DFT results

## Ti3AsSe3(0001) (P63/m), 7.0 Å thick layer
r²SCAN results
VBM depth below vacuum: 4.6 eV

## FeAsSe(0 1 0) (P21/c), 5.8 Å thick layer
HSE results
VBM depth below vacuum: 5.0 eV